(CH3)3CNH2 adsorbed on Mo(110) precovered with 2.9 (CH3)3CN per nm², 1.75 nm² cell by rev-vdW-DF2 (remark: this method missed its lab check on clean surfaces) → E_ads (negative if bound) -0.41 eV